A Ta atom (in C6H21HfN3O4Ta; bonded to 4 O, and to 2 O of the surface) of the adsorbed product of the step Ta-O-H* + Hf(NMe2)4 → Ta-O-Hf(NMe2)3* + HNMe2 (earlier: TaCl5 binds at O-H and loses Cl as HCl, then H2O replaces the grafted group's Cl with OH, releasing HCl (four times)) on low-cristobalite SiO$_{2}$ (101) facet terminated by single silanols at 4.9/nm² (coverage 0.61 × 10¹⁴ cm⁻²) was studied in r2SCAN ΔSCF on r2SCAN+rVV10 geometries (remark: not checked against measurements; the product may have lower forms; less sure for a transition metal in a compound), where its initial-state contribution to the Ta 4f7/2 core-level shift relative to Ta bonded to 5 Cl in gas-phase TaCl$_{5}$ equals -1.71 eV.
Within r2SCAN ΔSCF on r2SCAN+rVV10 geometries, a Ta atom (in Cl4Ta; bonded to 4 Cl, and to Si of the surface) of reacted TaCl5 (split into Cl4Ta (on Si) and Cl (on Si)) on clean (100) surface of silicon with p(2×2) ordering of buckled dimers (coverage 0.85 × 10¹⁴ cm⁻²) (remark: not checked against measurements; other products may be lower; less sure for a transition metal in a compound) is found to have an initial-state contribution to the Ta 4f7/2 core-level shift relative to Ta bonded to 5 Cl in gas-phase TaCl$_{5}$ of -0.80 eV.